Computed values

TaNbSe2S2I4, sheet, +0.75% uniaxial strain in its plane, at right angles to a shortest lattice vector / GGA-PBEsol / electron affinity: 3.7 eV
Sb2Te3 (diantimony tritelluride), two-dimensional (2D) nanosheet / r²SCAN / electron affinity: 4.2 eV
Cu2WS2Se2, two-dimensional (2D) nanosheet, +1.6% equibiaxial in-plane strain / HSEsol (remark: doubtful) / electron affinity: 4.2 eV
BSb (boron antimonide), two-dimensional (2D) nanosheet / RPBE / electron affinity: 4.1 eV